r2SCAN run on YMo2N3 (P4/mmm) finished: formation energy = -1.00 eV/atom
r2SCAN run on TiIr3O8 (Immm) finished: net magnetic moment = 0.00 μB/atom